Simulation summary

* N3Sr2Ta in C2/c, monoclinic: DD-r2SCANH with spin-orbit coupling computed energy band gap 4.06 eV
* scheelite CaO4W: r²SCAN computed energy band gap 4.60 eV
* BrOSc in C2/m, monoclinic: HSE06 computed energy band gap 4.68 eV
* LiO2Sc in I4_1/amd, tetragonal: HSE06 computed energy band gap 5.76 eV
* Cl6Cs2KLu in Fm-3m, cubic: HSE06 computed energy band gap 6.67 eV
* LuTe2Tl in R-3m, rhombohedral: G0W0 with spin-orbit coupling computed energy band gap 1.28 eV
* Li2SiF6 in P321: HSE06 computed energy band gap 11.15 eV
* AgKTe in P6_3/mmc, hexagonal: G0W0 with spin-orbit coupling computed energy band gap 1.47 eV
* As2K4Zn in R-3m, rhombohedral: r2SCAN+rVV10 computed energy band gap 1.11 eV
* F6K2Ni in Fm-3m, cubic: HSE06 computed energy band gap 4.57 eV
* KSc2F7 in Cmmm: r²SCAN computed energy band gap 6.55 eV
* Cs2I6KY in Fm-3m, cubic: HSE06 computed energy band gap 4.30 eV
* RhSbZr in F-43m, cubic: HSE06+D3 computed energy band gap 1.63 eV
* KNaTe in P6_3/mmc, hexagonal: G0W0 with spin-orbit coupling computed energy band gap 3.35 eV
* half-Heusler YPdSb in F-43m: HSE06 computed energy band gap 0.44 eV
* elpasolite Cs2NaLuCl6 in Fm-3m, no spin: r2SCAN+rVV10 computed energy band gap 5.94 eV